{"formula": "baddeleyite (zirconium oxide)", "case": "(Mg(Zr)–Y(Zr)) defect complex, charge -1, atom: Y with 7 O at 2.18 to 2.86 Å, part of the defect", "xc": "PBEsol ΔSCF on r2SCAN geometries", "remark": "such values missed their lab check, which had only other elements", "Y 3d BE shift referenced to the yttrium-on-zirconium defect with charge -1 [eV]": 0.28}
{"formula": "HfZrO4 (HZO)", "sg": "Pc", "case": "(N(O)–Y(Hf)) defect complex, polar orthorhombic phase, Hf and Zr in alternate (001) planes, charge +2, on the O site with 2 Zr at 2.04 to 2.16 Å and 1 Hf at 2.13 Å, atom: Y with 7 O at 2.14 to 2.98 Å, part of the defect", "xc": "HSE06 ΔSCF on r2SCAN geometries", "remark": "such values missed their lab check, which had only other elements", "Y 3d BE shift referenced to the yttrium-on-hafnium defect with charge -1 [eV]": 0.77}